First-principles data

With r2SCAN+U, we obtain for CuGd3O6 (P-1, #2) a mean linear thermal expansion at 300 K in the full quasi-harmonic approximation by r2SCAN+U of 7.8 10⁻⁶/K and a share of the positive part of the expansion at 300 K that modes with a negative Grüneisen parameter cancel, by r2SCAN+U of 2 %. Calculations on ilmenite sodium bismuthate with r2SCAN+U yield a mean linear thermal expansion at 300 K in the full quasi-harmonic approximation by r2SCAN+U of 17.6 10⁻⁶/K, a share of the positive part of the expansion at 300 K that modes with a negative Grüneisen parameter cancel, by r2SCAN+U of 0.00 %, a lowest thermal expansion in any direction at 300 K by r2SCAN+U of 9.2 10⁻⁶/K and a highest thermal expansion in any direction at 300 K by r2SCAN+U of 29.9 10⁻⁶/K. Calculations on V2MgO5 (Cmcm, #63) with r2SCAN+U yield a mean linear thermal expansion at 300 K in the full quasi-harmonic approximation by r2SCAN+U of 4.7 10⁻⁶/K and a share of the positive part of the expansion at 300 K that modes with a negative Grüneisen parameter cancel, by r2SCAN+U of 20 %. With r2SCAN+U, we obtain for NiAsO3 (P-31m, #162) a mean linear thermal expansion at 300 K in the full quasi-harmonic approximation by r2SCAN+U of 6.5 10⁻⁶/K, a share of the positive part of the expansion at 300 K that modes with a negative Grüneisen parameter cancel, by r2SCAN+U of 4 % and a product of Young's modulus and the square of r2SCAN+U's mean linear expansion at 300 K of 5.3 J/(m³ K²).